DFT results

V3S4 (C2/m) by r²SCAN → mean phonon frequency (V) 216 cm-1, mean phonon frequency (S) 282 cm-1
chalcopyrite MgSiN2 (I-42d) by r²SCAN → mean phonon frequency (Mg) 333 cm-1, mean phonon frequency (Si) 530 cm-1, mean phonon frequency (N) 628 cm-1
Cl6 W1 (P-3m1) by r2SCAN+rVV10 → mean phonon frequency (W) 140 cm-1, mean phonon frequency (Cl) 196 cm-1
Mg1 S3 Zn2 (Cmc21) by r²SCAN → mean phonon frequency (Mg) 261 cm-1, mean phonon frequency (Zn) 148 cm-1, mean phonon frequency (S) 262 cm-1
Cd1 P4 Si2 Zn1 (I-4) by r²SCAN → mean phonon frequency (Cd) 109 cm-1, mean phonon frequency (Zn) 143 cm-1, mean phonon frequency (Si) 353 cm-1, mean phonon frequency (P) 311 cm-1
Cr1 H1 La1 O5 (P21/c) by r²SCAN → mean phonon frequency (La) 124 cm-1, mean phonon frequency (Cr) 453 cm-1, mean phonon frequency (O) 411 cm-1, mean phonon frequency (H) 1625 cm-1
Hg1 Mg1 S4 Zn2 (I-42m) by r²SCAN → mean phonon frequency (Mg) 265 cm-1, mean phonon frequency (Hg) 60 cm-1, mean phonon frequency (Zn) 143 cm-1, mean phonon frequency (S) 257 cm-1
As3 Ba6 O1 (Cmc21) by r2SCAN+rVV10 → mean phonon frequency 105 cm-1, Debye temperature of the mean phonon frequency 202 K, widest phonon gap 106 cm-1, zero point energy 19.6 meV/atom, isochoric specific heat at 298 K 0.228 J/(g K)
CsAuCl4 (C2/c) by r2SCAN+rVV10 → mean phonon frequency (Cs) 54 cm-1, mean phonon frequency (Au) 115 cm-1, mean phonon frequency (Cl) 177 cm-1
Ag1 Ga5 S4 Se4 (P-42m) by r²SCAN → mean phonon frequency (Ag) 79 cm-1, mean phonon frequency (Ga) 176 cm-1, mean phonon frequency (Se) 153 cm-1, mean phonon frequency (S) 259 cm-1
cubic Laves phase CaNi2 by r²SCAN → mean phonon frequency (Ca) 191 cm-1, mean phonon frequency (Ni) 161 cm-1
Hf1 Mn1 Se5 Sr2 (Cmc21) by r2SCAN+rVV10 → mean phonon frequency (Sr) 107 cm-1, mean phonon frequency (Mn) 167 cm-1, mean phonon frequency (Hf) 99 cm-1, mean phonon frequency (Se) 139 cm-1
Ba3 Na1 O6 Pd1 (R-3c) by r²SCAN → mean phonon frequency (Na) 206 cm-1, mean phonon frequency (Ba) 104 cm-1, mean phonon frequency (Pd) 249 cm-1, mean phonon frequency (O) 342 cm-1
F12 Fr4 Hg3 Rb1 (Im-3m) by r²SCAN → mean phonon frequency 135 cm-1, Debye temperature of the mean phonon frequency 260 K, widest phonon gap 34 cm-1, zero point energy 25.2 meV/atom, isochoric specific heat at 298 K 0.262 J/(g K)
Co1 I12 Tb7 (R-3) by r2SCAN+rVV10 → mean phonon frequency (Tb) 102 cm-1, mean phonon frequency (Co) 239 cm-1, mean phonon frequency (I) 78 cm-1
K3O(NO2) (I4cm) by r²SCAN → mean phonon frequency (K) 116 cm-1, mean phonon frequency (N) 596 cm-1, mean phonon frequency (O) 334 cm-1
ThCr2Si2-type YIr2Si2 by r²SCAN → mean phonon frequency (Y) 138 cm-1, mean phonon frequency (Ir) 143 cm-1, mean phonon frequency (Si) 359 cm-1
Ca1 Nb4 O11 (P6322) by r²SCAN → mean phonon frequency (Ca) 174 cm-1, mean phonon frequency (Nb) 240 cm-1, mean phonon frequency (O) 431 cm-1
Ga1 O5 Sb1 Sr1 (C2/c) by r²SCAN → mean phonon frequency (Sr) 140 cm-1, mean phonon frequency (Ga) 254 cm-1, mean phonon frequency (Sb) 247 cm-1, mean phonon frequency (O) 456 cm-1
Ca5Si2O8(SO4) (Pnma) by r²SCAN → mean phonon frequency (Ca) 221 cm-1, mean phonon frequency (Si) 587 cm-1, mean phonon frequency (S) 685 cm-1, mean phonon frequency (O) 476 cm-1
Tb3Mn2C6 (P63/m) by r²SCAN → mean phonon frequency (Tb) 118 cm-1, mean phonon frequency (Mn) 259 cm-1, mean phonon frequency (C) 595 cm-1
Cd1 Mg5 S6 (C2/m) by r²SCAN → mean phonon frequency (Mg) 216 cm-1, mean phonon frequency (Cd) 101 cm-1, mean phonon frequency (S) 225 cm-1
CuAl2AsSe2 (I-4m2) by r²SCAN → mean phonon frequency (Cu) 117 cm-1, mean phonon frequency (Al) 303 cm-1, mean phonon frequency (As) 181 cm-1, mean phonon frequency (Se) 159 cm-1
Mo1 Se3 Te1 W1 (P-6m2) by r2SCAN+rVV10 → mean phonon frequency (W) 161 cm-1, mean phonon frequency (Mo) 222 cm-1, mean phonon frequency (Te) 145 cm-1, mean phonon frequency (Se) 193 cm-1
S2 Se1 Zn3 (Cc) by r²SCAN → mean phonon frequency (Zn) 149 cm-1, mean phonon frequency (Se) 167 cm-1, mean phonon frequency (S) 273 cm-1
S3 Ta1 (P21/m) by r2SCAN+rVV10 → mean phonon frequency 245 cm-1, Debye temperature of the mean phonon frequency 470 K, widest phonon gap 0 cm-1, zero point energy 45.6 meV/atom, isochoric specific heat at 298 K 0.316 J/(g K)
6H-perovskite Ba3HoRu2O9 by r²SCAN → mean phonon frequency (Ba) 91 cm-1, mean phonon frequency (Ho) 152 cm-1, mean phonon frequency (Ru) 268 cm-1, mean phonon frequency (O) 383 cm-1
Ag1 Cu2 F8 Ru1 (P-1) by r²SCAN → mean phonon frequency 247 cm-1, Debye temperature of the mean phonon frequency 475 K, widest phonon gap 9 cm-1, zero point energy 46.0 meV/atom, isochoric specific heat at 298 K 0.530 J/(g K)
Ag1 Ba1 Sc1 Se3 (Cmcm) by r2SCAN+rVV10 → mean phonon frequency (Ag) 98 cm-1, mean phonon frequency (Ba) 82 cm-1, mean phonon frequency (Sc) 161 cm-1, mean phonon frequency (Se) 134 cm-1
Cd1 Cu2 S3 Se1 Si1 (Cm) by r²SCAN → mean phonon frequency (Cu) 112 cm-1, mean phonon frequency (Cd) 96 cm-1, mean phonon frequency (Si) 371 cm-1, mean phonon frequency (Se) 163 cm-1, mean phonon frequency (S) 275 cm-1
C10H16N2O8 (P-1) by r2SCAN+rVV10 → mean phonon frequency (C) 874 cm-1, mean phonon frequency (H) 1708 cm-1, mean phonon frequency (O) 489 cm-1, mean phonon frequency (N) 719 cm-1
Fe2 Sc1 Si2 (Pbcm) by r²SCAN → mean phonon frequency (Sc) 239 cm-1, mean phonon frequency (Fe) 235 cm-1, mean phonon frequency (Si) 328 cm-1